According to DFT-LDA, Pd3Tl (P6_3/mmc, no. 194) has an excess of the states just below the Fermi level over those just above of 60 % and a density of states on the side that has fewer of 0.36 per eV per atom.
At the r2SCAN meta-GGA level, W2Si (Fddd, no. 70) shows an excess of the states just below the Fermi level over those just above of 1 % and a density of states on the side that has fewer of 0.43 per eV per atom.